Computed values

Formula & Method & Remark & Mean coordination of the cations & Mean bond length [Å] & Formation energy [eV/atom] \\
\hline
amorphous 32.6Nb$_{2}$O$_{5}$·40.6WO$_{3}$·12.3La$_{2}$O$_{3}$·14.5TiO$_{2}$ & r²SCAN+rVV10 & a learned potential made the glass & 5.569 & 2.038 & -2.825 \\